Simulation summary

- La2IrSn [Cmcm, no. 63]: DFT-r2SCAN CIE 1976 lightness 71, colour parameter a* 2, CIE 1976 b* coordinate -1, CIELAB chroma C* 2